Simulation summary

[TM] La3O8 (space group P-31m) (remark: doubtful: it includes the strain energy of another functional's geometry): ΔEf = -1.50 eV atom⁻¹
[LDA] rhombohedral SrNiCu2Ga4 (space group R-3m, rhombohedral) (remark: doubtful: it includes the strain energy of another functional's geometry): ΔEf = -0.30 eV atom⁻¹
[PET-MAD-S 1.6 (machine-learned potential)] orthorhombic Y3CuPd3Ga4 (space group Imm2, orthorhombic): ΔEf = -0.80 eV atom⁻¹
[AM05] trigonal BaTa2O6 (space group P-31m, trigonal) (remark: doubtful: it includes the strain energy of another functional's geometry): ΔEf = -3.10 eV atom⁻¹
[SevenNet-0 (machine-learned potential)] monoclinic ordered In0.5Ga0.5Bi (space group C2/m, monoclinic): ΔEf = 0.03 eV atom⁻¹
[LDA] monoclinic HfTa5Ir10 (space group P2/m, monoclinic) (remark: doubtful: it includes the strain energy of another functional's geometry): ΔEf = -0.63 eV atom⁻¹
[PBEsol] Ba6TiO8 (space group Fm-3m) (remark: doubtful: two programs disagree under PBEsol): ΔEf = -2.76 eV atom⁻¹
[PBEsol] rhombohedral Zr6Mn7 (space group R-3m, rhombohedral): ΔEf = -0.14 eV atom⁻¹
[PBEsol] Zr3Ti2TaN6 (space group C2/m): ΔEf = -1.77 eV atom⁻¹
[TM] orthorhombic NiAgIn2 (space group Imm2, orthorhombic) (remark: doubtful: it includes the strain energy of another functional's geometry): ΔEf = -0.05 eV atom⁻¹
[BEEF-vdW] tetragonal SrLaCu2Ga12 (space group I4/mmm, tetragonal) (remark: doubtful: it includes the strain energy of another functional's geometry): ΔEf = -0.31 eV atom⁻¹
[r2SCAN+SOC] monoclinic Hf2WAl2Ga (space group C2/m, monoclinic): ΔEf = -0.40 eV atom⁻¹
[MACE-MPA-0 (machine-learned potential)] orthorhombic ZnCdAc4O8 (space group Cmmm, orthorhombic): ΔEf = -2.74 eV atom⁻¹
[HSE06] tetragonal Fe3Pd5 (space group P4/mmm, tetragonal) (remark: doubtful: it includes the strain energy of another functional's geometry): ΔEf = -0.33 eV atom⁻¹
[PBEsol] orthorhombic Sr2Pb (space group Pnma, orthorhombic): ΔEf = -0.58 eV atom⁻¹
[vdW-DF-cx] monoclinic SrRuPb2O6 (space group P2_1/c, monoclinic) (remark: doubtful: it includes the strain energy of another functional's geometry): ΔEf = -1.61 eV atom⁻¹